DFT results

[DFT (r2SCAN)] IrNiTi6 in Pm-3, no. 200: average DOS within approximately ±0.2 eV of the Fermi level = 1.248 states/eV per atom
[DFT (r2SCAN)] In3Pt2 in P-3m1, no. 164: average DOS within approximately ±0.2 eV of the Fermi level = 0.224 states/eV per atom, polycrystalline shear modulus in the Voigt-Reuss-Hill approximation = 46.17 GPa, VRH Young's modulus = 123.6 GPa, C11 = 181.0 GPa, C12 = 104.9 GPa, C13 = 90.23 GPa
[DFT (r2SCAN)] B2GeHf4Zn in P-6m2, no. 187: average DOS within approximately ±0.2 eV of the Fermi level = 0.542 states/eV per atom
[DFT-PBEsol] FePtPd2 in P3m1: average DOS within approximately ±0.2 eV of the Fermi level = 0.935 states/eV per atom, mean carrier speed at the Fermi energy = 3.795 10⁵ m/s, spin polarization near the Fermi level = -1.17 %, largest single-site spin moment (m_max) = 2.921 μB
[r²SCAN+rVV10] NbS6Sn2 in R-3, no. 148: average DOS within approximately ±0.2 eV of the Fermi level = 0.252 states/eV per atom
[vdW-DF-C09] Y3CoTe in P21/m, +1.5% shear strain between [010] and [100]: average DOS within approximately ±0.2 eV of the Fermi level = 0.753 states/eV per atom
[DFT (LDA)] Mo3B4 in Immm: average DOS within approximately ±0.2 eV of the Fermi level = 0.446 states/eV per atom
[DFT (r2SCAN)] Al5Fe3 in P4/mmm, no. 123 (remark: doubtful: the average over energy may be far from the value at the Fermi level itself, and can even change the other way): average DOS within approximately ±0.2 eV of the Fermi level = 0.538 states/eV per atom
[DFT (LDA)] Mn3AlB4 in Pmmm, +2% biaxial strain in the (001) plane: average DOS within approximately ±0.2 eV of the Fermi level = 0.540 states/eV per atom, spin polarization near the Fermi level = 25.93 %, largest single-site spin moment (m_max) = 1.391 μB, magnetocrystalline anisotropy per atom (positive favours an easy axis over an easy plane) = 0.013 meV/atom, MAE per unit volume (positive for easy-axis anisotropy) = 0.255 MJ/m³, M_orb for the most magnetic atomic species = -0.002 μB
[MS-PBEl] Ru3Si2Zn in P4/mmm, no. 123, under 9 GPa: average DOS within approximately ±0.2 eV of the Fermi level = 0.586 states/eV per atom
[DFT (r2SCAN)] ordered LuTe0.5S0.5 in R-3m, no. 166: average DOS within approximately ±0.2 eV of the Fermi level = 0.320 states/eV per atom, mean carrier speed at the Fermi energy = 3.866 10⁵ m/s, polycrystalline shear modulus in the Voigt-Reuss-Hill approximation = 38.14 GPa, VRH Young's modulus = 99.49 GPa, C11 = 131.2 GPa, C12 = 60.04 GPa
[r²SCAN+SOC] Hf5ZrZn2O2 in Amm2, at 16 GPa: average DOS within approximately ±0.2 eV of the Fermi level = 0.564 states/eV per atom
[rVV10] L12 GaPt3 in Pm-3m, no. 221, [110], [001] shear strain component = +6.75%: average DOS within approximately ±0.2 eV of the Fermi level = 0.637 states/eV per atom, mean carrier speed at the Fermi energy = 3.513 10⁵ m/s
[DFT-PBEsol] AuBiCd2Sn in P3m1, no. 156: average DOS within approximately ±0.2 eV of the Fermi level = 0.469 states/eV per atom
[DFT-PBEsol] NiRh7Pd2 in C2: average DOS within approximately ±0.2 eV of the Fermi level = 1.591 states/eV per atom, spin polarization near the Fermi level = -1.19 %, largest single-site spin moment (m_max) = 0.233 μB
[hybrid DFT (HSE06)] Fe7Pd in I4/mmm: average DOS within approximately ±0.2 eV of the Fermi level = 0.310 states/eV per atom, spin polarization near the Fermi level = -28.48 %, largest single-site spin moment (m_max) = 3.139 μB
[DFT (r2SCAN)] C4Hf3Mo in I4/mmm, no. 139: average DOS within approximately ±0.2 eV of the Fermi level = 0.333 states/eV per atom
[DFT-PBEsol] SnU in R-3m, no. 166, +2.4% [0001] uniaxial strain: average DOS within approximately ±0.2 eV of the Fermi level = 2.170 states/eV per atom, mean carrier speed at the Fermi energy = 2.390 10⁵ m/s, spin polarization near the Fermi level = 54.47 %, largest single-site spin moment (m_max) = 1.788 μB, uniaxial stress (tension positive) = 4.261 GPa
[DFT (r2SCAN)] AgCo2Ni5 in P2, no. 3, biaxial ε_∥ = +1.5%, (001) plane: average DOS within approximately ±0.2 eV of the Fermi level = 0.969 states/eV per atom, spin polarization near the Fermi level = -71.32 %, largest single-site spin moment (m_max) = 2.020 μB, E_strained − E_unstrained = 5.709 meV/atom, average in-plane normal stress (+ tensile, − compressive) = 5.345 GPa
[N12-SX] Al2Mg6Sr in P4/mmm, no. 123, biaxial ε_∥ = -0.75%, (001) plane (remark: doubtful): average DOS within approximately ±0.2 eV of the Fermi level = 0.310 states/eV per atom
[hybrid DFT (HSE06)] Mo2Sb3 in R-3c, no. 167: average DOS within approximately ±0.2 eV of the Fermi level = 0.768 states/eV per atom
[DFT (r2SCAN)] Ta3Sn in Pm-3n, -1% biaxial strain in the (110) plane: average DOS within approximately ±0.2 eV of the Fermi level = 1.022 states/eV per atom, E_strained − E_unstrained = 2.327 meV/atom, average in-plane normal stress (+ tensile, − compressive) = -2.101 GPa
[vdW-DF2] La3MgO in Pm-3m, no. 221, under 2 GPa: average DOS within approximately ±0.2 eV of the Fermi level = 0.856 states/eV per atom
[MS0] AlGaHf6P in P-6, no. 174: average DOS within approximately ±0.2 eV of the Fermi level = 0.619 states/eV per atom
[DFT (LDA)] InPd2Pt6 in Imm2, no. 44: average DOS within approximately ±0.2 eV of the Fermi level = 1.057 states/eV per atom
[TM] Co5Ta3 in Cmmm, no. 65, -1.2% [010] uniaxial strain: average DOS within approximately ±0.2 eV of the Fermi level = 0.918 states/eV per atom
[AM05+SOC] TiRu2Ga in Fm-3m, on the lattice of TiCo2Ga: average DOS within approximately ±0.2 eV of the Fermi level = 0.800 states/eV per atom
[r²SCAN+D3(BJ)] rutile vanadium dioxide in P42/mnm, no. 136: average DOS within approximately ±0.2 eV of the Fermi level = 0.451 states/eV per atom, spin polarization near the Fermi level = 100 %, largest single-site spin moment (m_max) = 0.955 μB
[r²SCAN+SOC] AuCdGa2 in Cmcm, no. 63: average DOS within approximately ±0.2 eV of the Fermi level = 0.301 states/eV per atom
[DFT (r2SCAN)] Nb6W in C2/m, no. 12: average DOS within approximately ±0.2 eV of the Fermi level = 1.199 states/eV per atom
[DFT (r2SCAN)] AgCu2Sc2 in I4/mmm, no. 139: average DOS within approximately ±0.2 eV of the Fermi level = 0.523 states/eV per atom
[DFT-PBEsol] AlB2N2P in Imm2, no. 44: average DOS within approximately ±0.2 eV of the Fermi level = 0.128 states/eV per atom